Computed values

Formula; Space group; System; Theory; Remark; Result; lab value
Au4BaAs2; R-3m; -; MACE-MPA-0 (machine-learned potential); without LO-TO splitting; highest zone-center phonon frequency 123 cm⁻¹; -
In4PAsSb2; R3m; +2% (0001) biaxial strain; r2SCAN+rVV10; doubtful; density of states within about 0.2 eV of the Fermi level 0.026 states/eV per atom; -
Ca2Si2S3Te3; C2/m; -; rev-vdW-DF2; -; "density 4.165 g/cm³; mean distance to the nearest neighbour 2.544 Å; lattice constant a 16.93 Å; lattice constant b 3.923 Å; lattice constant c 8.150 Å; β of the conventional cell 115.0 °"; -
cubic TiBaO3; -; -; HSE06; -; calculated band gap 3.03 eV; band gap 3.41 eV (thermal gap from high-temperature equilibrium conductivity (above 600 C), conductivity minimum vs PO2)
Mo2W3HfN6; C2/m; at p = 6 GPa; PW91; -; calculated band gap 0.00 eV; -
Al3GaMg2O8; Cm; -; MACE-MPA-0 (machine-learned potential); -; bulk modulus 171 GPa; -
AuIrMn3Mo3; Pm; -; PBE; -; density of states within about 0.2 eV of the Fermi level 1.061 states/eV per atom; -
LiInO2; I41/amd; +1.2% biaxial strain in the (001) plane; PBEsol; without LO-TO splitting; highest zone-center phonon frequency 511 cm⁻¹; -
InS; C2/m; +3% biaxial strain in the (010) plane, other dimensions held; CHGNet 0.3.0+D3(BJ) (machine-learned potential); doubtful: it relaxed to a cell whose proportions differ from the given one's by over 8%; "energy relative to the unstrained cell 2.353 meV/atom; mean in-plane stress, positive in tension 0.578 GPa"; -
Pd4LaCaGe4; C2/m; uniaxial [010] strain of -1.5%; PBEsol; -; "lattice constant a 11.01 Å; lattice constant b 4.271 Å; lattice constant c 8.660 Å; density 7.953 g/cm³; mean distance to the nearest neighbour 2.626 Å; shortest distance from Ge to its first shell of neighbours 2.460 Å"; -
SbTaAs2Cl2; P3m1; at 8 GPa; r2SCAN; -; density of states within about 0.2 eV of the Fermi level 0.468 states/eV per atom; -
InI; Fm-3m; -; PBE0; -; calculated band gap 2.38 eV; -
Zr5C2N3; R-3m; -; PET-OMAD-S (machine-learned potential); -; "shear modulus (Hill average) 146.7 GPa; Young's modulus (Hill average) 362.9 GPa; elastic constant C11 417.4 GPa; elastic constant C12 125.9 GPa; elastic constant C13 149.3 GPa; elastic constant C33 386.9 GPa"; -
CrK3F6; Fm-3m; -; LDA; -; largest spin moment on one atom 2.955 μB; -
TaHf2ScO8; I-4; +1% (001) biaxial strain; PBEsol; without LO-TO splitting; highest zone-center phonon frequency 783 cm⁻¹; -
Ga3InAs3Sb; Cm; uniaxial [001] strain of +1.5%; LDA; -; calculated band gap 0.00 eV; -
TiZr2HfN4; Pmm2; uniaxial [100] strain of -0.75%; PET-MAD-S 1.6 (machine-learned potential); -; volume 11.4 Å³ per atom; -
In5Sb3Bi2; R3m; -; PET-OMat-S (machine-learned potential); -; volume 38.0 Å³ per atom; -
TiSi; Cmmm; -; PBEsol; -; volume 14.1 Å³ per atom; -
GeSiO4; P21; -; PBE; -; formation energy -2.19 eV per atom; -
GaN; P-6m2; -; revPBE; doubtful: it includes the strain energy of another functional's geometry; energy relative to the wurtzite structure 950.4 meV/atom; -
BiSb3SeTe5; Cm; -; r2SCAN+D3(BJ)-ATM; -; hole mass (harmonic mean over directions) 0.207 m_e; -
cubic K2SnBr6; Fm-3m; -; r2SCAN; -; volume 33.4 Å³ per atom; -
ZnCo6GeC2; P4/mmm; -1.6% (001) biaxial strain; PBEsol; -; density of states within about 0.2 eV of the Fermi level 0.581 states/eV per atom; -
V2CaBa2O8; R-3m; -; r2SCAN; -; largest spin moment on one atom 0.000 μB; -
ZnPbS2; P3m1; -; PBE; doubtful: the cell is unstable against strain in DFT; "elastic constant C11 68.97 GPa; elastic constant C12 28.17 GPa; elastic constant C13 20.89 GPa; elastic constant C33 46.41 GPa; elastic constant C44 -11.40 GPa"; -
ZrSiCSn; -; atomically thin sheet; RPBE; -; density of states within about 0.2 eV of the Fermi level 0.984 states/eV per atom; -
Al3Ga2YN6; P3m1; +1% (11-20) biaxial strain; PET-OMAD-S (machine-learned potential); -; "energy relative to the unstrained cell 2.373 meV/atom; mean in-plane stress, positive in tension 3.231 GPa"; -
Co8GeSi7; R3; +5.4% shear strain between [0001] and [1-100]; PBEsol; -; "mean distance to the nearest neighbour 2.284 Å; shortest distance from Ge to its first shell of neighbours 2.317 Å; longest distance from Ge to its first shell of neighbours 2.783 Å"; -
MgBaF2Br2; Cm; in the BaMgF2Cl2 lattice; GLLB-SC; doubtful; hole mass (harmonic mean over directions) 1.157 m_e; -
Co; Fm-3m; -; RPBE; -; net magnetic moment 1.71 μB per atom; saturation moment per atom 1.7 μB (fcc, approximate value)
AlInAsSb; R3m; -; PBE; -; volume 23.9 Å³ per atom; -